First-principles data

- OH-terminated amorphous SiO₂ (4.1 OH nm⁻²), reaction MoOF4 → MoOF3* + F* at a full inhibitor layer of bis(dimethylamino)dimethylsilane (bound by SiMe2(NMe2)2 + H* → SiC4H12N* + C2H7N; 2.1 per nm²), less one molecule per cell,, A = 1.45 nm² per cell: r2SCAN+rVV10 (remark: not checked against measurements; one patch of a glass that a learned potential made; the reference layer relaxed to a lower form; the slab has a lower form) transition-state energy relative to the separated reactants 0.92 eV, ΔETS, inhibited minus uninhibited surface, each at its best site 1.17 eV, ΔE, separated reactants → adsorbed products -0.87 eV
- gaseous GeMe3(dmae), name: (2-dimethylaminoethoxy)trimethylgermane: ωB97X-D3(BJ) widest C–Ge–N angle 166 °, smallest C–Ge–O bond angle 102 °, widest C–Ge–O angle 111 °, ∠N–Ge–O 64 °
- formation of surface-bound AlCl₂ and acac fragments from Al(acac)Cl₂ adsorbed on the Al/Ni-terminated (110) facet of NiAl, acac: acetylacetonate: harmonic transition-state theory on rev-vdW-DF2 (remark: this method missed its lab check on barriers) decadic logarithm of the forward rate coefficient in s⁻¹ at 200 °C 5.6, decadic logarithm of the forward rate coefficient in s⁻¹ at 300 °C 7.0, decadic logarithm of the forward rate coefficient in s⁻¹ at 400 °C 8.0, log₁₀(k_−1/s⁻¹), reverse step, per site with θ = 1 for each reacting adsorbate, T = 300 °C 10.6, log10 of the reaction probability per incident gas molecule at 300 °C -2.1
- β-Si₃N₄ in P6₃/m, no. 176, As-on-N substitution, N site surrounded by 3 Si atoms averaging 1.74 Å away, m_tot(q = 0) = 0 μB, m_tot(q = -1) = 1 μB: r²SCAN (remark: one charge is never the lowest (negative U); this method missed its lab check) (-/0) acceptor level above the valence band 4.55 eV, (-/0) acceptor level below the conduction band 0.44 eV
- bare, unpassivated (110) RuAl, surface Ru atom (bonded to H, 6 Al and 4 Ru, and to C of the adsorbate; 0.1 Å above the adsorbate-free surface's top heavy atom) beside reacted HCOOH (split into CHO2 (on Al and Ru) and H (on Ru)), adsorbate coverage of 1.00 per nm²: PBEsol ΔSCF on r2SCAN+rVV10 geometries (remark: its lab check passed, but had no case like this; its calibration, in a metal, may not carry over; other products may be lower) EB(Ru 3d5/2) (EF = 0, calibrated to one experimental line) 279.13 eV
- bare Mo(110), C atom (bonded to 3 H and C; one of 3 alike) of intact adsorbed AlEt3, coverage 0.89 per nm²: r2SCAN ΔSCF on r2SCAN+rVV10 geometries (remark: not checked against measurements; at best metastable, as a reacted form is lower) core-level C 1s binding-energy shift (relative to C bonded to 3 H and C in gaseous AlEt3, after adding the adsorbate-free surface's work function) -1.11 eV, initial-state part of the C 1s shift (relative to C bonded to 3 H and C in gaseous AlEt3, after adding the adsorbate-free surface's work function) 1.14 eV, final-state (screening) part of the C 1s shift (relative to C bonded to 3 H and C in gaseous AlEt3, after adding the adsorbate-free surface's work function) -2.25 eV
- amorphous multicomponent oxide with In, Ga and Zn cations in a mole ratio of 1:3:2, Ga atom (bonded to 4 O; 3.42 Å from the defect) at an O vacancy (charge 0; the missing O was bonded to 1 In, 1 Ga and 2 Zn; nearest metals Ga at 1.4 Å, Zn at 1.4 Å, In at 2.5 Å, Zn at 2.7 Å and Zn at 3.4 Å): LAK on r2SCAN geometries (remark: such values missed their lab check; a learned potential made the glass) ⁷¹Ga quadrupolar coupling constant C_Q 13.9 MHz
- diamond (C), Zn in an interstitial position, zero net charge: r2SCAN + T-matrix and Boltzmann transport (remark: this method missed its lab check) number density of defects degrading the 300 K lattice thermal conductivity by 10% 9.1e+17 cm^-3, number density of defects degrading the 300 K lattice thermal conductivity by 50% 1.3e+19 cm^-3
- diamond cubic Si, Ta in an interstitial position, charge 0, spin 1/2, about C3v symmetry, nucleus: Si with 4 Si at 2.32 to 2.48 Å and 1 Ta at 2.46 Å, 2.46 Å from the atom with the most spin, mean of 3 alike: PBEsol on HSE06 geometries (remark: sensitive to the k-mesh) Voronoi spin population of the atom 0.023 electrons
- W₅Si₃ in I4/mcm, no. 140, carbon displaced off-center from the tungsten lattice site, W(16k): PBEsol + defect scattering theory (remark: not checked against measurements; spin-orbit coupling would change it) average residual resistivity per at.% over crystal directions, dilute limit 50.2 μΩ cm per at.%
- rutile TiO2 with 1 Nd for Ti and 1 interstitial H in 8 formula units, lowest arrangement found, stress-free, space group P1: PBEsol (remark: not checked against measurements; the rutile cell is partly reconstructed) lowest optical phonon frequency ω(Γ) for the 25-atom cell with no LO-TO correction 62 cm-1, highest zone-centre optical phonon frequency in the 25-atom cell without LO-TO splitting 3341 cm-1
- bare Ru(0001), reaction HfCp(NMe2)3 → C11H22HfN3* + H* (by C-H scission; HfCp(NMe2)3 = (cyclopentadienyl)tris(dimethylamido)hafnium) at a full inhibitor layer of butylamine (bound by BuNH2 → C4H10N* + ½ H2; 2.5 per nm²), 1.57 nm² cell: r2SCAN+rVV10 (remark: the inhibitors move aside, over an unknown barrier) C–H distance of the forming or breaking bond in the activated complex 1.64 Å, H–Ru distance of the forming or breaking bond in the activated complex 1.69 Å, C–Ru distance of the forming or breaking bond in the activated complex 2.41 Å